Computed values

Ra2Cu2PaSe5 [#12] by r2SCAN+rVV10 -> convex hull distance ΔE_hull 0.0 meV/atom, energy of cohesion 4.72 eV atom⁻¹, volumetric mass density 7.45 g cm⁻³, formation energy with SOC -1.526 eV atom⁻¹
Ba2Rh3O8 [#12] by DFT-r2SCAN -> energy separation to the next valence band of the same spin 0.01 eV
K4PaNp3O12 [#12] by DFT-r2SCAN -> heat of formation -3.06 eV atom⁻¹
CsKTl2Te2 [#164] by r2SCAN+rVV10 -> V/N 38.1 Å³/atom
FeSnSbO6 [#102] by r2SCAN+U -> bulk modulus 208 GPa
RbPbRhCl6 [#149] by r2SCAN+SOC -> r²SCAN bandgap including SOC 1.76 eV
CaYMg17 [#160] by DFT-r2SCAN -> 4d orbital population per Y atom (occupied states) 2.7, DOS-weighted average of E − EF over occupied Y 4d states -1.10 eV
ScNbPd2Sn2 [#31] by DFT-r2SCAN -> conduction-band effective mass 0.90 m0
Y3Al3Sn2 [#63] by DFT-r2SCAN -> imaginary part of the dielectric constant due to interband transitions at 3 eV 18, imaginary part of the dielectric constant due to interband transitions at 5 eV 8.6
SrVOF5 [#57] by r2SCAN shifted to the HSE06 gap -> refractive index n along [100] at λ = 589 nm 1.72, real part of the refractive index for E ∥ b at 589 nm 1.70, refractive index nc at 589 nm 1.63
ZrAgZn [#187] by DFT-r2SCAN -> intraband plasma frequency 4.56 eV, RMS Fermi velocity 4.84 ×10⁵ m/s, resistivity–mean free path product (ρλ) 12.5 ×10⁻¹⁶ Ω m², min. plasma freq. 2.78 eV, plasma frequency along the direction where it is highest 6.84 eV, resistivity × MFP along the best axis 6.00 ×10⁻¹⁶ Ω m²
AuZnBi [R-3m] by r2SCAN+rVV10 -> ρλ figure of merit along the worst transport axis 13.9 ×10⁻¹⁶ Ω m²